Simulation summary

Within ωB97M-V//ωB97X-D3(BJ), removal of a neutral SH fragment from P(SH)₃⁺ in vacuum to leave P(SH)₂⁺ (remark: not checked against measurements) is found to have a fragmentation energy at 0 K of 1.46 eV.

A surface Hf atom (bonded to 6 O, and to N of the adsorbate; 3.2 Å below the adsorbate-free surface's top heavy atom) beside intact adsorbed pyridine on non-crystalline HfO₂ carrying 6.7 OH per nm² of surface (coverage 0.84 × 10¹⁴ cm⁻²) was studied in r²SCAN on r²SCAN+rVV10 geometries (remark: one small patch, and a learned potential made the glass), where its initial-state Bader charge of Hf (no core hole) equals 2.62 e and its final-state partial charge on Hf from Bader analysis, including the charge of the core hole equals 2.76 e.

The reaction Ru(EtCp)(NC4H4) → Ru(EtCp)* + NC4H4* (Ru(EtCp)(NC4H4) = (ethylcyclopentadienyl)(pyrrolyl)ruthenium) on bare (110) face of tungsten (1.13 nm² of surface per supercell) was studied in RPBE//r²SCAN+rVV10 (remark: r2SCAN+rVV10 missed its lab check on barriers; a higher saddle may lie on the way; crowded by its periodic images; the adsorbed molecule has a nearly broken bond), where its activation barrier from the adsorbed state equals 0.94 eV.

an O vacancy with added 2 H near the interface of amorphous Al2O3 on amorphous SiO2 (2.1 Å into the amorphous Al2O3 from interface 1) was studied in r²SCAN (remark: one site in one model; the passivant doesn't stay bonded at the defect; an unsure charge correction; the same calculation in HSE06 missed its lab check), where its thermodynamic transition level ε(+4/+2) relative to the valence band maximum of amorphous Al₂O₃ equals 1.20 eV.

gaseous MoBr3 (name: molybdenum tribromide) was studied in ωB97M-V//ωB97X-D3(BJ), where its energy change of the cation on relaxation from the neutral geometry equals -0.19 eV and its E(anion//anion) − E(anion//neutral) equals -0.64 eV.

Ir on Ti's site in rutile TiO2 in P42/mnm was studied in HSE (remark: spin-orbit coupling matters here, and is left out; less sure for a partly filled d or f shell; the host's gap is unsure), where its ε(0/1-) − Ev equals 1.92 eV and its Ec − ε(0/1-) equals 1.49 eV.

Within r²SCAN+rVV10, Ag_5 cluster on α-cristobalite SiO₂(101) functionalized with F at 4.9 per nm² (most stable cluster geometry obtained, surface reaction not included) (remark: this method missed its lab check; the program warned about an electronic state) is found to have an Eb/n relative to isolated adatoms (positive = attractive) of 1.30 eV, an energy required to detach a single atom from the cluster onto the bare surface as an isolated adatom of 1.68 eV, an excess energy per atom relative to the bulk metal of 1.63 eV, an Eb = (E_slab + n E_atom − E_cluster/slab)/n of 1.54 eV and a reaction energy for dissociation into adsorbed fragments of 3 and 2 atoms of 1.98 eV.

adsorbed OH on bare Co(0001) (1.19 intact molecules per nm²) was studied in vdW-DF2 (remark: the same calculation in r2SCAN+rVV10 missed its lab check), where its Ead (negative values indicate attraction to the surface) equals -3.22 eV.

polar orthorhombic (Pca21) Hf0.5Zr0.5O2 with La on 12.5% of the cation sites and W on 6.25% of the cation sites (stress-free, one quasi-random Hf13Zr13La4W2O64 cell, single domain, axis 1 the long one and 3 along the polarization as counted from fluorite) was studied in r²SCAN (remark: not checked against measurements), where its stiffness matrix element C11 equals 195 GPa, its stiffness matrix element C22 equals 332 GPa, its stiffness matrix element C33 equals 312 GPa, its stiffness matrix element C23 equals 118 GPa, its stiffness matrix element C13 equals 51 GPa and its stiffness matrix element C12 equals 95 GPa.

Within binary-encounter-Bethe (BEB) theory on Hartree-Fock orbitals with an ωB97M-V threshold, gaseous MoOBr2 (name: dibromooxomolybdenum) (remark: not checked against measurements; Hartree-Fock's electronic state may differ from DFT's) is found to have an electron-impact ionisation rate coefficient for Maxwellian electrons at kT = 2 eV of 2.9e-16 m³/s, an electron-impact ionisation rate coefficient for Maxwellian electrons at kT = 3 eV of 2.6e-15 m³/s, an electron-impact ionisation rate coefficient for Maxwellian electrons at kT = 5 eV of 1.8e-14 m³/s and an electron-impact ionisation rate coefficient for Maxwellian electrons at kT = 10 eV of 9.1e-14 m³/s.

MoO2Cl2 adsorbed on a full inhibitor layer of butylamine (bound by BuNH2 → C4H11N*; 1.7 per nm²) on non-crystalline Si₃N₄ with 4.3 surface NH₂ and 4.3 surface NH per square nanometer (1.16 nm² of surface per supercell) was studied in HSE06-D3(BJ)//r²SCAN+rVV10 (remark: not checked against measurements; one patch of a glass that a learned potential made; the slab has a lower form), where its energy change on adsorption of the intact molecule (negative if bound) equals -1.96 eV.

Within HSE, a complex of F at an interstitial site and a Ge atom occupying an In lattice site in bixbyite indium(III) oxide (charge state +1, total spin 1/2, In site with CN = 6 (avg. In–O 2.18 Å), point group ≈ C1) (remark: a lower, rearranged state exists) is found to have a combined contribution of all fluorine atoms to the net spin magnetisation of 0.05 electrons, a combined contribution of all germanium atoms to the net spin magnetisation of -0.01 electrons, a combined contribution of all indium atoms to the net spin magnetisation of -0.01 electrons and a combined contribution of all oxygen atoms to the net spin magnetisation of 0.98 electrons.

the Σ11 (441)/(-2-25)[1-10] asymmetric tilt grain boundary in bcc Mo was studied in r²SCAN, where its distance from the center of the largest interstitial hole to the nearest nucleus equals 2.14 angstrom.

Within scalar-relativistic LDA, an isolated pair of neutral Br and Nb atoms (lowest electronic state found, spin-unrestricted) (remark: unlike r2SCAN's) is found to have a twice the total spin projection (2S_z) at 0.3 Å of 2, a twice the total spin projection (2S_z) at 1.3 Å of 2, a twice the total spin projection (2S_z) at 1.4 Å of 2, a twice the total spin projection (2S_z) at 1.5 Å of 2, a twice the total spin projection (2S_z) at 1.6 Å of 2 and a twice the total spin projection (2S_z) at 1.8 Å of 2.

Within HSE06 ΔSCF on r²SCAN geometries, a complex of a substitutional S dopant and a substitutional Au dopant in silicon-I (charge -1, atom: Au with 3 Si at 2.34 Å and 1 S at 2.73 Å, part of the defect) (remark: such values missed their lab check, which had only other elements; the reference defect: the ground state's spin is unsure; one k-point can split like atoms by about 0.3 eV; the frozen core may make Au's shifts too large) is found to have an Au 4f XPS chemical shift vs. Au on the Si site (q = -1) of -1.06 eV.

the gas-phase reaction CH3C(CH3)2CH3 → CH3C(CH3)CH3 + CH3 was studied in r²SCAN+rVV10//PBE0-D3(BJ), where its heat of reaction, ΔH, at 298 K equals 323.2 kJ/mol.